First-principles data

Within r²SCAN, the (100) surface of TiN (space group Fm-3m) (16.9 Å slab, relaxed in the 1×1 cell, cut between atomic planes 2.12 Å apart, with Ti and N outermost on both sides, for the N atom 2.15 Å below the outermost atom) is found to have an outward displacement from the bulk site of 0.01 Å, a lateral displacement from the bulk site of 0.00 Å, a Bader charge of -1.83 e and a shortest N-Ti distance of 1.986 Å.
Within GGA-PBEsol, the surface step with line direction [1-11] on the (110) plane of Mo (space group Im-3m) (unreconstructed monatomic step, vicinal (5 4 -1) surface, terrace width 11.5 Å, Mo atom with coordination number 12 (cutoff 3.25 Å)) is found to have an outward displacement from the bulk site (normal to the vicinal surface) of 0.05 Å, a mean change in its bond lengths from the bulk of -0.4 % and a centre of its occupied d states (relative to the Fermi level) of -2.51 eV.
The (111) facet of TiC (space group Fm-3m) (C termination, C site 1.65 Å deeper than the outermost atom, 17.5 Å slab with Ti-terminated back face, cleaved at a 1.25 Å interplanar gap, geometry optimized with 1×1 periodicity) was studied in r²SCAN (remark: r2SCAN probably overstates the clean faces' magnetism), where its outward displacement from the bulk site equals 0.05 Å, its lateral displacement from the bulk site equals 0.00 Å, its Bader charge equals -1.46 e, its shortest C-C distance equals 1.646 Å and its atomic magnetic moment equals 0.00 μB.
The surface step with line direction [1-10] on the (110) plane of Ta (space group Im-3m) (unreconstructed monatomic step, vicinal (9 9 -2) surface, terrace width 14.8 Å, Ta atom with coordination number 11 (cutoff 3.41 Å)) was studied in GGA-PBEsol, where its outward displacement from the bulk site (normal to the vicinal surface) equals -0.01 Å, its mean change in its bond lengths from the bulk equals -0.7 % and its centre of its occupied d states (relative to the Fermi level) equals -1.60 eV.